We ran MS-B86bl on SrFeBi2O6 (space group R3) (spins parallel) and found that its net spin moment is 0.40 μ_B/atom. When FePd4Zn (space group P4/mmm) (+3.6% shear strain between [110] and [001]) is calculated with r2SCAN (remark: not the ground state), the net spin moment is 0.00 μ_B/atom. When orthorhombic Br5 Cl1 Ti2 (space group Amm2) (on the lattice of Zr2Br5Cl) is calculated with PBEsol, the net spin moment is 0.12 μ_B/atom. We ran PBEsol on SrYFe2O5 (space group P4/mmm) and found that its net spin moment is 0.72 μ_B/atom.